Q: What does hybrid DFT (HSE06) give for Rh on Ga's site in InGaZnO4 (P2/m) (Ga and Zn ordered in rows, charge +1, spin 1/2, about Cs symmetry, nucleus: O with 1 Ga at 1.89 Å, 1 Rh at 1.93 Å and 1 Zn at 2.06 Å, 1.93 Å from the atom with the most spin, mean of 2 alike)?
A: The ¹⁷O isotropic hyperfine coupling constant is -45.0 MHz, the ¹⁷O anisotropic HFCC A_aniso (A∥ = A_iso + 2A_aniso) is -17.2 MHz, the ¹⁷O quadrupole coupling constant is 7.90 MHz, the EFG asymmetry parameter η is 0.40, the Voronoi spin population of the atom is 0.096 electrons and the PAW-sphere s spin population of the atom is 0.005 electrons.

Q: What does r²SCAN+rVV10 give for the etch step (*O)3Si(OH) + HF(g) → (*O)2SiF(OH) + *OH (HF breaking the Si-O back bond) on amorphous SiO2 with 1.4 free OH per nm² (at the Si that starts bonded to O at 1.62, O at 1.63, O at 1.65 and O at 1.66 Å, whose 1.66 Å bond breaks, 1.45 nm² cell) (remark: one patch of a glass that a learned potential made; one site of one small amorphous model; the surface is metastable, as it has a lower form; charges from the smooth valence density)?
A: The Σq_Bader (gas-derived atoms, TS) is -0.10 e and the Bader charge summed over all atoms from the incoming gas in the adsorbed-product configuration is -0.18 e.